Simulation summary

DFT (PBEsol) gives rocksalt GeS [Fm-3m] a compression modulus of 72 GPa. When GeS (alpha-SnS type, Pnma) is measured, the bulk modulus is 40.7 GPa.
SevenNet-0 (machine-learned potential) gives MnVAs$_{2}$ [P-3m1] a compression modulus of 84 GPa.
MACE-MPA-0 (machine-learned potential) gives SrMnPb$_{2}$ [I4/mmm] (remark: not the ground state) a compression modulus of 24 GPa.
MACE-MPA-0 (machine-learned potential) predicts that SrCuOSe [Cmcm] has a compression modulus of 53 GPa.
SevenNet-0 (machine-learned potential) gives BaZrO$_{2}$F$_{2}$ [R3m] a compression modulus of 114 GPa.
PET-OMat-S (machine-learned potential) gives NbV$_{3}$O$_{8}$ [Immm] a compression modulus of 213 GPa.
DFT (PBE) predicts that Y$_{2}$Sc$_{3}$AlN$_{6}$ [C2/m] has a compression modulus of 183 GPa.
PET-OMat-S (machine-learned potential) predicts that Fe$_{2}$Ru$_{2}$Ni [I4mm] has a compression modulus of 134 GPa.